Calculations on LiKS in No. 129 with PET-OMAD-S (machine-learned potential) yield a volume of 21.0 Å³/atom. Calculations on ordered Mg0.5Zn0.5S in No. 156 (at 8 GPa) with r2SCAN yield a volume of 19.1 Å³/atom. With PBEsol, we obtain for GeSi2 in No. 74 (at 2 GPa) a lowest optical phonon at the zone centre (negative if imaginary) of 94.39 cm⁻¹, a mean lattice thermal conductivity at 300 K of 44.25 W/(m K) and a mean lattice thermal conductivity at 300 K with a single isotope of each element of 49.07 W/(m K). Calculations on SnInAu2Sr in No. 44 with HSE03 (remark: without LO-TO splitting) yield a highest zone-center phonon frequency of 170 cm-1. With PBEsol, we obtain for CuIrSr2N2 in No. 47 (remark: without LO-TO splitting) a highest zone-center phonon frequency of 871 cm-1. With PET-OMAD-S (machine-learned potential), we obtain for Pt2Ti2GeSi in No. 115 (remark: without LO-TO splitting) a highest zone-center phonon frequency of 342 cm-1. Calculations on GaRuSc in No. 74 with PBEsol yield a longitudinal speed of sound in a polycrystal of 5.605 km/s, a transverse speed of sound in a polycrystal of 2.893 km/s and an elastic Debye temperature of 382.2 K. With PET-OMat-S (machine-learned potential), we obtain for MgCdZn3S5 in R3m (+2% biaxial strain in the (0001) plane, other dimensions held) an energy relative to the unstrained cell of 7.413 meV/atom and a mean in-plane stress, positive in tension of 2.601 GPa.